Formula, Space group, System, Method, Remark, Result
"InGaZnO4 (amorphous, quench rate = 3 K/ps)", -, "Ga atom (bonded to 4 O; 2.53 Å from the defect) at interstitial H (charge -1; as a hydroxyl; nearest metals Ga at 2.4 Å, Zn at 2.5 Å, Ga at 2.5 Å, Zn at 2.7 Å and Zn at 2.8 Å)", r2SCAN meta-GGA, "such values missed their lab check; a learned potential made the glass; it may ionize in a larger cell; metals trap two of the electrons, and in HSE06 such forms are almost never as stable as charge +1; includes a lasting rearrangement of the glass", ⁷¹Ga QCC (C_Q) -18.0 MHz; quadrupolar asymmetry 0.27
α-Al2O3, "R-3c, No. 167", "complex of O-site N and an O monovacancy (NO–VO), charge +3, atom: N with 1 O at 1.56 Å and 2 Al at 1.80 Å, part of the defect", HSE06 ΔSCF on r²SCAN geometries, such values missed their lab check, N 1s BE shift referenced to the nitrogen-on-oxygen defect with charge -1 5.26 eV
wurtzite AlN co-doped with Ca (4.17% of cation sites) and Ti (4.17% of cation sites), -, "0 GPa, one Al44Ca2Ti2N48 quasirandom supercell, spatially uniform +P to −P switching through P6_3/mmc", DFT (PBEsol), the same calculation in r2SCAN+rVV10 missed its lab check; real films switch at far lower fields, "forward-switching intrinsic Ec, from the steepest gradient of the energy–polarization path 23.5 MV/cm; backward intrinsic coercive field (maximum-slope estimate from the switching path) 23.4 MV/cm"
"AlN (wurtzite), Lu content 4.17% of cation sites", -, "0 GPa, Al46Lu2N48 quasirandom supercell, single configuration", DFT-LDA, -, longitudinal acoustic velocity along c (open circuit) 10.02 km/s